Computed values

the gas-phase dissociation Ru(allyl)Cl(CO)2 → RuCl(CO)2 + allyl was studied in PBE0-D3(BJ)//ωB97X-D3(BJ) (remark: not checked against measurements), where its bond dissociation energy at 0 K equals 2.14 eV.

Within transition-state theory on r2SCAN+rVV10, the reaction O-H* + AlMe2(OiPr) → O-AlMe2* + iPrOH (first ligand exchange) on low-cristobalite SiO2(101) carrying 4.9 single (Q³) SiOH groups per 100 Å² (slab area 1.63 nm² per cell) (remark: this method missed its lab check on barriers; the products lie above the transition state) is found to have a log10 of the rate constant of crossing the barrier in s⁻¹ (from the adsorbed state, 100 °C) of 10.9, a log10 of the rate constant of crossing the barrier in s⁻¹ (from the adsorbed state, 200 °C) of 11.2, a log10 of the rate constant of crossing the barrier in s⁻¹ (from the adsorbed state, 300 °C) of 11.4 and a log10 of the rate constant of crossing the barrier in s⁻¹ (from the adsorbed state, 400 °C) of 11.6.

Within r2SCAN on r2SCAN+rVV10 geometries, the reaction Si-C + CH3OH → Si-OCH3 + H-C of one molecule with one Si-C bond in hydrogenated amorphous SiCN with 39 atomic percent hydrogen (simulated as Si36N22C28H54) (one bond chosen for a low TS, 1.92 Å long, coordination 2 N + 2 C at the attacked Si and 1 H + 3 Si at the leaving C, angles to the bond at that C 93°, 102°, 146°) (remark: not checked against measurements; the glass is a bond-switching model) is found to have an energy of the molecule beside the bond before it reacts (relative to the free gas and the empty glass) of -0.28 eV.

An H atom (of a hydroxyl; nearest O at 0.989 and 1.78 Å; its O has Zn at 1.98 Å (which has 4 O), Zn at 2.05 Å (4 O), Zn at 2.06 Å (4 O)) at interstitial H (charge +1; as a hydroxyl; nearest metals Zn at 2.3 Å, Zn at 2.4 Å, Zn at 2.8 Å, In at 2.9 Å and Zn at 2.9 Å) in amorphous indium gallium zinc oxide with an atomic ratio of In:Ga:Zn = 4:2:3 was studied in HSE06 on r2SCAN geometries (remark: such values missed their lab check, which had only other elements; a learned potential made the glass), where its quadrupole coupling C_Q of ²H equals 0.222 MHz and its field-gradient asymmetry η equals 0.05.

wurtzite-structure AlN containing 12.5 at.% lithium and 25 at.% hafnium relative to total cations (zero stress, single Al30Hf12Li6N48 SQS, monodomain state) was studied in r2SCAN (remark: not checked against measurements), where its elastic constant C11 equals 279 GPa, its elastic constant C12 equals 128 GPa, its elastic constant C13 equals 120 GPa, its elastic constant C33 equals 161 GPa and its elastic constant C44 equals 103 GPa.

Within r2SCAN, an O atom (bonded to 2 In and 2 Ga; 2.61 Å from the defect) at an O vacancy (charge 0; the missing O was bonded to 1 In and 2 Ga; nearest metals Ga at 1.7 Å, In at 1.9 Å, Ga at 2.4 Å, In at 3.3 Å and Ga at 3.4 Å) in amorphous phase of InGaZnO4 (3 K/ps quench) (remark: not checked against measurements; a learned potential made the glass; with the core hole its sign may differ) is found to have an initial-state O 1s binding-energy shift (relative to its element's mean in the defect-free film) of 0.78 eV and an initial-state O 1s binding-energy shift (relative to the same atom without the defect) of 0.36 eV.

Within harmonic transition-state theory on optB88-vdW//rev-vdW-DF2, the reaction Mo((CH3)3CN)2(N(CH3)2)2* → Mo(CH3C(CH2)(CH3)N)((CH3)3CN)(N(CH3)2)2* + H* on Mo(110) precovered with 11.4 Si per nm² (1.75 nm² cell) (remark: the same calculation in rev-vdW-DF2 missed its lab check on clean surfaces' barriers; the surface itself rearranges; may be too fast, as any rise to the separated fragments isn't counted) is found to have a log10 of the forward rate constant in s⁻¹ (200 °C) of -2.0, a log10 of the forward rate constant in s⁻¹ (300 °C) of 0.6 and a log10 of the forward rate constant in s⁻¹ (400 °C) of 2.4.

a rearranged configuration of a-Si3N4 with surface NH2 and NH after F-for-NH2 substitution at 0.9 nm⁻² (1.16 nm^2 surface supercell) was studied in HSE06//r2SCAN+rVV10 (remark: one patch of a glass that a learned potential made), where its highest occupied level of the slab's upper half (relative to vacuum) equals -5.82 eV and its lowest unoccupied level of the slab's upper half (relative to vacuum) equals -0.81 eV.

HfCl4 adsorbed on a full inhibitor layer of butanoic acid (bound by nPrCOOH → C4H7O* + O* + ½ H2; 4.0 per nm²), less one molecule per cell, on bare W(110) surface (at a gas pressure of 10 Pa, in a 1.48 nm² simulation cell) was studied in transition-state theory on r2SCAN+rVV10 (remark: not checked against measurements; with estimated vibrations), where its log10 of the equilibrium fractional coverage by the intact molecule, ignoring reactions (250 °C) equals 0.0.

Within r2SCAN molecular dynamics, the Si recoil in Si (Fd-3m) ([0.72 1 0.27] recoil in a 144-atom cell at 0 K, 4-fold Si coordination, launched 24° from the vector to a bonded neighbour, initial line of flight passing 1.0 Å from the Si atom 2.1 Å ahead) (remark: not checked against measurements; may be too low, as the damage wasn't relaxed; from the kinematics of one head-on collision with a free atom) is found to have a minimum H ion energy to give the threshold recoil (for any lasting damage) of 147 eV, a minimum He ion energy to give the threshold recoil (for any lasting damage) of 45.1 eV, a minimum B ion energy to give the threshold recoil (for any lasting damage) of 24.5 eV, a minimum F ion energy to give the threshold recoil (for any lasting damage) of 20.5 eV, a minimum Ar ion energy to give the threshold recoil (for any lasting damage) of 20.3 eV and a minimum As ion energy to give the threshold recoil (for any lasting damage) of 24.8 eV.

Within PBE0-D3(BJ)/SMD//B3LYP-D4, NH3 attack on a Ge(OH)3-OGe(OH)3 cluster representing GeO2 with Ge–O bond rupture in aqueous medium (extra explicit waters: 3, etchant: 1 M, mechanism: associative, path: alternative to the lowest found) (remark: this method missed its lab check) is found to have a Gibbs energy barrier at 25 °C (largest rise from the reactants or any minimum reached first) of 61.3 kJ/mol.

the aqueous cleavage of the Si-O bond of Si(OH)2F-OSiH3 (a cluster model of SiO2) by acid hydrolysis with H3O⁺ (6 further explicit waters, etchant at 1 mol/L, associative path) was studied in r2SCAN-D4/SMD//B3LYP-D4 (remark: this method missed its lab check; probably too high, as the hydronium must stay beside the bond), where its Gibbs energy of the reactant complex relative to the separated reactants (25 °C) equals 11.8 kJ/mol, its Gibbs energy of the first transition state relative to the separated reactants (Si-O forms, 25 °C) equals 50.2 kJ/mol, its Gibbs energy of the first intermediate relative to the separated reactants (adduct, 25 °C) equals 33.5 kJ/mol, its Gibbs energy of the second intermediate relative to the separated reactants (adduct, 25 °C) equals 54.7 kJ/mol, its Gibbs energy of the third intermediate relative to the separated reactants (adduct, 25 °C) equals 57.6 kJ/mol and its Gibbs energy of the fourth transition state relative to the separated reactants (Si-O breaks, 25 °C) equals 59.1 kJ/mol.

Within ωB97M-V//ωB97X-D3(BJ), gaseous i-C3F7 (name: heptafluoroisopropyl radical) is found to have an adiabatic ionization energy of 9.92 eV and an adiabatic electron affinity of 2.58 eV.

an O vacancy near the interface of SiO2 on Si(001) (0.0 Å into the Si from interface 1, total charge 0, reaction: Si-Si + H2 → Si-H + H-Si) was studied in r2SCAN + harmonic transition-state theory (remark: one path at one site in one model; the products have a lower arrangement; only H's modes are counted; no tunnelling; not checked against measurements), where its kinetic isotope effect on the reverse rate, hydrogen over deuterium (at 125 °C) equals 3.4 and its kinetic isotope effect on the reverse rate, hydrogen over deuterium (at 400 °C) equals 2.1.

Ge in place of one Si atom 3.1 Å below the Ni-terminated δ-Ni2Si(100) surface (axes b < a < c) was studied in RPBE on rescaled rev-vdW-DF2 geometries (remark: the same calculation in rev-vdW-DF2 missed its lab check on pure metals), where its segregation energy (from the like site 3.5 Å deep, negative if this site is favored) equals 0.00 eV.

The intrinsic stacking fault on (111) in Ge (Fd-3m) (under 2% compressive biaxial strain in the plane) was studied in PBEsol on r2SCAN geometries (remark: not checked against measurements), where its fault energy equals 53.0 mJ/m².

Ge (Fd-3m) with In on 0.781% of the Ge sites (3.4×10²⁰ cm⁻³) (periodic array of neutral dopants, at the undoped r2SCAN lattice, no spin-orbit coupling, conduction band edge taken at L) was studied in LAK on r2SCAN geometries (remark: not checked against measurements), where its number of free holes per dopant equals 1.

Within r2SCAN, t-phase ZrO2 (space group P42/nmc) with 6.25 cation% Si and 6.25 cation% Sn (relaxed lattice parameters and positions (zero stress), one Zr28Si2Sn2O64 SQS, no configurational averaging) (remark: the same calculation in r2SCAN+rVV10 missed its lab check; the tetragonal cell is distorted, and is tetragonal only on average; the cell is held, and may deform if free) is found to have a mean static permittivity (at fixed strain) of 39.6, a lowest principal static permittivity (at fixed strain) of 18.4, a middle principal static permittivity (at fixed strain) of 45.6 and a highest principal static permittivity (at fixed strain) of 54.7.

Within PBEsol on r2SCAN geometries, Ru diffusing by the vacancy mechanism in NiSi (Pnma) (replacing nickel, paired with a nickel vacancy, b the shortest and c the longest axis) (remark: not checked against measurements) is found to have a solute-vacancy binding energy (positive if they attract) of 0.08 eV.

Within scalar-relativistic LDA, the manganese–gold neutral-atom pair in isolation (lowest potential curve found, separated-atom asymptote set to zero) (remark: not checked against measurements) is found to have an interaction energy (1.3 Å apart) of 38.60 eV, an interaction energy (1.4 Å apart) of 24.21 eV, an interaction energy (1.5 Å apart) of 14.71 eV, an interaction energy (1.6 Å apart) of 8.440 eV, an interaction energy (1.8 Å apart) of 1.145 eV and an interaction energy (2 Å apart) of -1.811 eV.

the reaction AlH3(N(CH3)3)* → AlH3* + N(CH3)3* on Ir(111) precovered with 11.6 F per nm² (cell cross-section 1.03 nm^2) was studied in r2SCAN+rVV10//rev-vdW-DF2 (remark: the same calculation in rev-vdW-DF2 missed its lab check on clean surfaces' barriers; it may split as it lands; only an estimate, as no saddle converged), where its activation barrier from the adsorbed reactant equals 3.23 eV.

Al(CH2CHCH2)_ads → Al_ads + CH2CHCH2_ads on Al/Co-terminated CoAl(110) was studied in harmonic transition-state theory on r2SCAN+rVV10//rev-vdW-DF2 (remark: the same calculation in rev-vdW-DF2 missed its lab check on barriers; the slab's lower magnetic state isn't used), where its log10 of the forward rate constant in s⁻¹ (200 °C) equals 1.5, its log10 of the forward rate constant in s⁻¹ (300 °C) equals 3.7, its log10 of the forward rate constant in s⁻¹ (400 °C) equals 5.2 and its log10 of the backward rate constant in s⁻¹ (300 °C, per site at unit coverages) equals 6.1.

Within r2SCAN on r2SCAN+rVV10 geometries, a C atom (bonded to H, 2 C and Ti; one of 5 alike) of gaseous (cyclopentadienyl)trimethoxotitanium (TiCp(OMe)3) (isolated molecular species) is found to have a Bader charge of C (ground state) of -0.16 e and a Bader charge of C (with the core hole, counting its charge) of -1.28 e.

Within HSE06, Y4PtGa12 (Im-3m) (r2SCAN lattice parameters and atomic positions) is found to have a ballistic conductance per area (across the (001) plane) of 0.268 ×10¹⁵ S/m², a ballistic conductance per area (across the (110) plane) of 0.267 ×10¹⁵ S/m² and a ballistic conductance per area (across the (111) plane) of 0.274 ×10¹⁵ S/m².